## free-standing (001) slab of antipolar orthorhombic (Pbca) ZrO2 with 6 cation layers, indexed with a = 10.1 Å, b = 5.3 Å, c = 5.1 Å, clean slab biaxially strained by -3%
r²SCAN+rVV10 results
remark: not checked against measurements; it may have no barrier to the lower form; only metastable
surface stress fxx (x along the 5.11 Å cell edge, tensile > 0): 3.52 N/m
transverse surface stress (90° to the 5.11 Å cell axis, tensile > 0): 3.20 N/m
surface shear stress magnitude along the 5.11 Å cell vector: 0.01 N/m